Nb2Cr3Si (niobium chromium silicide) (space group P63/mmc), neutral Nb vacancy defect, 36-atom cell; DFT-r2SCAN; electronic DOS in a window of about ±0.4 eV centered on the Fermi energy: 0.648 states/eV per atom